Computed values

MACE-MPA-0 (machine-learned potential) run on Mn₅Co in Cmmm finished: heat of formation = 0.0 eV/atom